compound	space group	system	functional	ionization potential [eV]	expt.
ZnSe	R3m	(11-20) surface, 6.0 Å film	DFT-PBEsol	5.79	ZnSe (F-43m): ionisation energy = 6.82 eV (vacuum-cleaved surface)
In2Al3PAs4 (010)	Cm, monoclinic	4.1 Å thin film	TM	5.58	-
KTaO3 (11-20)	R-3, rhombohedral	10.9 Å thin film	HISS	8.13	-
Pb2SnSe3 (100)	Cmmm, orthorhombic	9.1 Å thin film	DFT-PBEsol	4.08	-
Ga2S3 (010)	Cm, monoclinic	5.5 Å thin film	DFT (r2SCAN)	5.83	-
MgZrTiO5 (100)	C2/m, monoclinic	10.0 Å thin film	rMS-RPBEl	7.10	-
ScBi3S6 (001)	P2_1/m, monoclinic	11.0 Å thin film	DFT-PBEsol	4.70	-
CdZnS2 (110)	Pmc2_1, orthorhombic	10.2 Å thin film	DFT-PBEsol	5.92	-
Cd3Hg2SeTe4	R3m	(11-20) surface, 4.5 Å film	BEEF-vdW	5.50	-
SrCa2Te3 (001)	Immm, orthorhombic	6.8 Å thin film	HSE12+SOC	4.49	-
TlHfS2F (010)	P2_1/m, monoclinic	5.5 Å thin film	HSE12	6.07	-
K3InBr4 (100)	I4/mmm, tetragonal	13.1 Å thin film	DFT (r2SCAN)	4.74	-